Calculated properties

Compound, System, Method, Remark, Result
"rearranged form of bare monoclinic HfO2(001), then modified (O replaced by 2 Br: 0.9 per nm²)", "recoil ejection of Br from the surface, kick along the outward normal to the Br atom, which has 1 Br-Hf bond to the surface and is outermost, 1.06 nm² cell at 0 K", r2SCAN molecular dynamics, not checked against measurements; the fragment may still share charge with the slab where its flight was stopped, est. post-escape outward K.E. of Br (recoil energy 6.005 eV) 0.09 eV
reconstructed OH-terminated amorphous Al₂O₃ surface after OH-to-Br exchange at 0.9 nm⁻², "recoil ejection of Br from the surface, Br bonded to 1 surface Al atom and 0.55 Å lower than the highest atom, initial velocity along the outward normal, 1.11 nm² supercell, T = 0 K", r2SCAN molecular dynamics, not checked against measurements; the fragment may still share charge with the slab where its flight was stopped; a learned potential made the glass, est. post-escape outward K.E. of Br (recoil energy 6.992 eV) 0.04 eV